Calculated properties

optB88-vdW//rev-vdW-DF2 run on surface reaction AlH(CH3)F_ads → Al(CH3)F_ads + H_ads on IrAl(110), Al/Ir termination (remark: the same calculation in rev-vdW-DF2 missed its lab check; no saddle was found on the path) finished: top of the proposed energy profile, with the gas-phase reactant as the zero of energy = -2.85 eV
DD-PBE0 on HSE06 geometries run on wurtzite GaN (P63mc), Sb on N's site, charge +1, spin 1/2, about C1 symmetry, nucleus: Ga with 3 N at 1.93 Å and 1 Sb at 2.40 Å, 2.4 Å from the atom with the most spin finished: ⁶⁹Ga nuclear quadrupole coupling eQV_zz/h = 19.0 MHz, site spin magnetisation (Voronoi-cell integration) = -0.001 electrons
DFT (r2SCAN) run on nickel monoaluminide (NiAl) (Pm-3m), freestanding 1.15-nm-diameter nanowire oriented along the [110] direction, 36-atom Al18Ni18 repeat unit finished: fractional coordination loss 1 − ⟨Z⟩/Z_bulk of the ideal cut (neighbors within 2.97 Å) = 22 %, undercoordinated atom fraction (as cut, before relaxation) = 67 %
r²SCAN-D4//ωB97X-D3(BJ) run on dipolar dissociation (DD) channel e⁻ + AsOBr3 → O⁻ + [AsBr3]⁺ + e⁻ (gas phase) (remark: not checked against measurements) finished: thermochemical threshold at 0 K = 11.22 eV
PBE0-D3(BJ) on r²SCAN+rVV10 geometries run on As2Se3 glass, reaction As-Se + H2O → As-OH + H-Se of one molecule with one As-Se bond, site selected as typical, As–Se distance 2.5 Å, first shell of 3 Se for the attacked As and 2 As for the leaving Se, As–Se–As = 88° (remark: not checked against measurements; a learned potential made the glass) finished: pre-reaction complex (PRC) formation energy from the free gas molecule and the empty glass host = 0.09 eV
r²SCAN+rVV10 run on initially bare Si0.5Ge0.5(100), with buckled dimers (p(2×2)), after adsorbing 4.9 Br per nm², 1.23 nm² supercell (remark: one random arrangement of the alloy) finished: ⟨q_Bader⟩ before modification, surface Si sites taking up 1 added Br = 0.03 e, ⟨q_Bader⟩ after modification, surface Si coordinated by 1 added Br = 0.77 e, average length of intact back bonds to Ge and Si before modification, for surface Si that bonds to 1 added Br = 2.382 Å, bond distance averaged over the intact back bonds from surface Si carrying 1 added Br to its Ge and Si neighbors, after modification = 2.411 Å
DFT (r2SCAN) run on amorphous ZrB2, without spin (remark: not checked against measurements; a learned potential made the glass) finished: mass density, ρ = 5.58 g/cm3, density of states at the Fermi level = 0.25 states/(eV atom)
hybrid DFT (HSE06) run on alpha-quartz silicon dioxide (P3221), B substituting for Si complexed with N substituting for O (B_Si–N_O), spin-1/2 center with charge -1 and roughly C1 symmetry finished: combined contribution of all boron atoms to the net spin magnetisation = 0.00 electrons, combined contribution of all nitrogen atoms to the net spin magnetisation = 0.87 electrons, combined contribution of all oxygen atoms to the net spin magnetisation = 0.10 electrons, combined contribution of all silicon atoms to the net spin magnetisation = 0.03 electrons
DFT (r2SCAN) run on theta-copper dialuminide (I4/mcm), vanadium substituting for Al (remark: not checked against measurements) finished: defect relaxation volume = -1.3 Å³, local moment of the impurity atom = 2.2 Bohr magnetons, change in total magnetic moment due to the defect = 2.4 Bohr magnetons, slope of the defect formation energy versus biaxial strain in the (001) plane (tensile positive) = -8 meV/%, strain derivative of the defect formation energy under uniaxial tension along [100] = -3 meV/%
LAK on r²SCAN geometries run on amorphous multicomponent oxide with In, Ga and Zn cations in a mole ratio of 2:1:2, O atom (bonded to 2 In, 1 Ga and 1 Zn; 2.35 Å from the defect) at interstitial H (charge -1; as a hydroxyl; nearest metals Zn at 2.5 Å, In at 2.7 Å, Ga at 2.7 Å, Ga at 2.9 Å and Ga at 3.0 Å) (remark: such values missed their lab check; a learned potential made the glass; it may ionize in a larger cell; metals trap two of the electrons, and in HSE06 such forms are almost never as stable as charge +1; includes a lasting rearrangement of the glass; the sign means little, as η is near 1) finished: ¹⁷O QCC (C_Q) = 2.16 MHz
r²SCAN+rVV10 run on Ti5 cluster adsorbed on clean TiC(100), not reacted with the substrate (remark: this method missed its lab check; rests on an intact structure that is metastable against reacting with the surface) finished: energy of the heaped or upright form less the flat-lying form = 0.70 eV
HSE06 on r²SCAN geometries run on amorphous InGaZnO4 generated with a cooling rate of 270 K/ps, O atom (neighbours Zn at 1.92 Å (which has 3 O), Zn at 1.93 Å (4 O), Zn at 1.94 Å (5 O), Zn at 2.19 Å (5 O); 3.39 Å from the defect) at an O vacancy (charge +1; the missing O was bonded to 1 In, 1 Ga and 2 Zn; nearest metals Ga at 1.6 Å, Zn at 2.1 Å, In at 2.3 Å, Zn at 2.7 Å and Ga at 3.4 Å) (remark: not checked against measurements; a learned potential made the glass; the structure isn't a minimum in HSE06; this form is never the stable one in HSE06) finished: ¹⁷O Fermi contact term = -25.5 MHz, smallest-magnitude principal value of the ¹⁷O hyperfine tensor = -16.4 MHz, principal value of A(¹⁷O) with the second-largest magnitude = -16.6 MHz, largest-magnitude principal value of the ¹⁷O hyperfine tensor = -43.4 MHz
transition-state theory on optB88-vdW//r²SCAN+rVV10 run on a-Si3N4 surface bearing 4.3 NH2 groups and 4.3 NH groups per nm², MoO2Cl2 adsorbed on a full inhibitor layer of benzotriazole (bound by benzotriazole + NH2* → C6H4N3* + NH3; 3.4 per nm²), less one molecule per cell,, surface cell area 1.16 nm² (remark: not checked against measurements; one patch of a glass that a learned potential made; the slab has a lower form; with estimated vibrations) finished: Arrhenius activation energy for molecular desorption (400 °C) = 1.13 eV, log10 of the molecular desorption rate constant in s⁻¹ at 250 °C = 6.3, log10 of the molecular desorption rate constant in s⁻¹ at 400 °C = 8.8, log10 of the molecular desorption rate constant in s⁻¹ at 550 °C = 10.3
DFT (PBEsol) run on (001) face of silicon (2×1 structure, rest of the surface covered with H), band of the rock of GeH3 bonded to Ge (4 modes per cell) at the reacting site after the step Ge2H6(g) → GeH3* + GeH3* (at neighbouring atoms of two dimers in one row (bare Ge and bare Ge)), 2.4 nm² surface cell (remark: not checked against measurements; the product may have lower forms) finished: per-cell infrared absorption intensity for light polarized normal to the surface = 1.4 km/mol
RPBE//rev-vdW-DF2 run on the reaction cyclo[C(C)CCCHCHCH]* → CCCHCHCHCC* on Ru(10-15) finished: forward barrier E_a,fwd, referenced to the adsorbed reactant = 0.90 eV
RPBE//rev-vdW-DF2 run on reaction cyclo[CH(SiH2)CHCHCHCH]* → cyclo[CH(SiH)CHCHCHCH]* + H* on Si-terminated hexagonal MoSi2(10-11) (remark: not checked against measurements) finished: energy of reaction with all species adsorbed separately = -0.58 eV
DFT (r2SCAN) run on t-zirconium dioxide, Rh substituting for Zr (Rh_Zr) finished: d_min(Rh–O), q = -1 = 2.03 Å, Rh displacement from the ideal lattice site, charge state -1 = 0.39 Å, d_min(Rh–O), q = -3 = 1.99 Å, Rh displacement from the ideal lattice site, charge state -3 = 1.25 Å, d_min(Rh–O), q = -5 = 2.01 Å, Rh displacement from the ideal lattice site, charge state -5 = 1.30 Å
r²SCAN+rVV10 run on Cu_4 cluster adsorbed on Cu(111), most favorable lying-down configuration finished: min. d(Cu–Cu), intracluster = 2.43 Å, distance to the nearest surface Cu atom = 2.38 Å, total Bader charge of the cluster = 0.04 e, m_s of the cluster (Hirshfeld, net) = 0.0 Bohr magnetons, adhesion energy from a single-point free-cluster reference at the supported geometry (positive if bound) = 7.45 eV
RPBE//rev-vdW-DF2 run on the reaction RuCl4* + AlH2* → AlH2Cl* + RuCl3* on Al-terminated RuAl(100) finished: E_TS − E_IS, with the reactants adsorbed separately as the initial state = 0.88 eV
RPBE//r²SCAN+rVV10 run on clean (110) surface of InP, reaction PH2C(CH3)3(g) → PHC(CH3)3* + H* (dissociative adsorption; PHC(CH3)3 goes to the In atom and H to the P atom) at two top atoms that surface each other across a trough (bare In and bare P), cell area 1.47 nm² (remark: not checked against measurements) finished: reactant adsorption energy (negative if bound) = -0.29 eV, product energy relative to the isolated reactants = 0.21 eV
B2GP-PLYP-D3(BJ)//ωB97X-D3(BJ) run on gaseous Mo(cod)(CO)4, name: tetracarbonyl(1,5-cyclooctadiene)molybdenum (remark: not checked against measurements) finished: vertical ionization potential = 7.47 eV, IP_ad = 7.28 eV, EA (adiabatic) = 0.09 eV, anion vertical electron detachment energy (VEDE) = 1.01 eV
ωB97M-V/SMD//B3LYP-D4 run on second transition state in the aqueous cleavage of the Si-N bond of Si(NH2)2(OH)-NH2 (a cluster model of silicon nitride) by acid hydrolysis with H3O⁺, 3 further explicit waters, etchant at 1 mol/L, associative path; at this point: 3 H transfers finished: WBI of the Si–N bond to the leaving group = 0.41, charge of the central Si in Knizia's intrinsic atomic orbital scheme = 1.77 e, q_IAO(leaving N) = -0.76 e
scalar-relativistic r²SCAN run on an isolated pair of neutral S and Sr atoms, lowest electronic state found, relative to the separate atoms (remark: not checked against measurements) finished: interaction energy at a separation of 1.1 Å = 80.81 eV, interaction energy at a separation of 1.2 Å = 53.22 eV, interaction energy at a separation of 1.3 Å = 35.33 eV, interaction energy at a separation of 1.4 Å = 23.57 eV, interaction energy at a separation of 1.5 Å = 15.41 eV, interaction energy at a separation of 1.6 Å = 9.754 eV
r²SCAN+rVV10//rev-vdW-DF2 run on reaction Mo((CH3)3CN)2(N(CH3)2)2(NH2)* → Mo((CH3)3CN)2(N(CH3)2)2* + NH2* on Mo/N-terminated β-Mo2N(001) (remark: this method puts whole depositions too far uphill) finished: energy of reaction with all species adsorbed separately = -1.16 eV